* Al2NP (space group P3m1): HSE06 volume 14.9 Å³ per atom
* La3ZnGa2 (space group P4/mmm): PBEsol density of states within about 0.2 eV of the Fermi level 0.900 states/eV per atom, shear modulus (Hill average) 24.65 GPa, Young's modulus (Hill average) 64.34 GPa, elastic constant C11 74.08 GPa, elastic constant C12 41.14 GPa, elastic constant C13 47.54 GPa
* LaCeTiAlO6 (space group R3): PBEsol (remark: doubtful) lattice constant c 13.09 Å
* chalcopyrite ZnGeP2 (space group I-42d), -1% (110) biaxial strain: SevenNet-0 (machine-learned potential) lowest optical phonon at the zone centre (negative if imaginary) 87.52 cm⁻¹